DFT results

H/Si(110) surface, H-covered everywhere but the reaction site, reaction BCl3(g) → BCl2* + Cl* (dissociative adsorption) at two top atoms that face each other across a trough (bare Si and bare Si), 1.25 nm² cell
functional: r²SCAN+rVV10
new B-Si bond length in the product: 2.03 Å
new Cl-Si bond length in the product: 2.10 Å